Q: What does HSE12 give for the vanadium iron antimonide VFeSb (P63/mmc) (remark: doubtful)?
A: The spin polarisation in the vicinity of the Fermi level is -58.29 % and the largest local magnetic moment (spin contribution) is 3.276 μB.

Task: estimate the LAK result for the W-Cu compound WCu5 (R32) (on the lattice of WPt5).
Answer: spin polarisation in the vicinity of the Fermi level 21.24 % and largest local magnetic moment (spin contribution) 1.987 μB

Task: estimate the r2SCAN+rVV10 result for the Co-Ni compound CoNi7 (Cmmm) (remark: doubtful: the run may have ended in a false, metastable or unconverged electronic or spin state).
Answer: spin polarisation in the vicinity of the Fermi level -66.68 % and largest local magnetic moment (spin contribution) 2.063 μB

Q: What does HSE06 give for LiInMn2Sn2 (Imma) (remark: doubtful)?
A: The spin polarisation in the vicinity of the Fermi level is 15.09 %.

Task: estimate the PBEsol result for CoPt7Ge2 (Cm).
Answer: spin polarisation in the vicinity of the Fermi level -35.01 %, VRH shear modulus G 60.20 GPa, E_VRH 164.7 GPa, largest local magnetic moment (spin contribution) 1.667 μB, ν (Hill average) 0.368 and longitudinal wave speed cL in a polycrystal 4.138 km s⁻¹

Task: estimate the PBEsol result for the titanium cobalt germanide TiCoGe (P-62m) (+1.2% biaxial strain in the (0001) plane).
Answer: spin polarisation in the vicinity of the Fermi level 12.23 %, largest local magnetic moment (spin contribution) 0.324 μB, strain-induced change in total energy 2.380 meV per atom and avg. in-plane stress (+ = tension) 2.324 GPa

Q: What does r2SCAN give for the Co-Cu-Ag compound CoCuAg8 (Cmmm) (on the lattice of CoCuPt8)?
A: The spin polarisation in the vicinity of the Fermi level is -6.90 % and the largest local magnetic moment (spin contribution) is 1.929 μB.

Q: What does rSCAN give for the V-Cr compound VCr (Pm-3m) (on the lattice of VMo) (remark: doubtful)?
A: The spin polarisation in the vicinity of the Fermi level is -77.55 % and the largest local magnetic moment (spin contribution) is 2.240 μB.